Calculated properties

Task: estimate the DFT-r2SCAN result for the Σ43 (335)[1-10] symmetric tilt grain boundary in fcc Cu (remark: this method missed its lab check).
Answer: grain boundary formation energy 0.699 J m⁻² and interface excess volume per area 0.10 Å

Task: estimate the RPBE-D3//r2SCAN+rVV10 result for the CF₂ adsorption complex on OH-covered amorphous SiO₂, with 4.1 OH groups/nm² (coverage 0.69 per nm², reacted: its C on 1 O and 1 Si, inserted into a surface bond, and in the surface 1 Si-O bond opened) (remark: the same calculation in r2SCAN+rVV10 missed its lab check; one small patch, and a learned potential made the glass; the surface is metastable, as it has a lower form; other products may be lower).
Answer: reactive adsorption energy E_ads vs. gas-phase adsorbate (more negative = stronger binding) -1.45 eV

Q: What does transition-state theory on r2SCAN+rVV10 give for a single Cr adatom supported on a MoS₂ monolayer sheet (remark: this method missed its lab check on barriers)?
A: The single-path hopping rate in the most favourable direction at 25 °C is 1.9e+08 s⁻¹, the single-path hopping rate in the most favourable direction at 100 °C is 1.4e+09 s⁻¹, the single-path hopping rate in the most favourable direction at 250 °C is 1.4e+10 s⁻¹ and the single-path hopping rate in the most favourable direction at 400 °C is 5.1e+10 s⁻¹.

Task: estimate the PBE0-D3(BJ)//ωB97X-D3(BJ) result for gaseous SiCl2(thf) (name: dichloro(tetrahydrofuran)silicon) (remark: not checked against measurements).
Answer: vertical ionization energy 8.21 eV, adiabatic ionization potential 7.26 eV, adiabatic electron affinity (optimised anion fragmented but still loosely held together) 0.83 eV and VDE (fragmented anion, loosely held together) 1.79 eV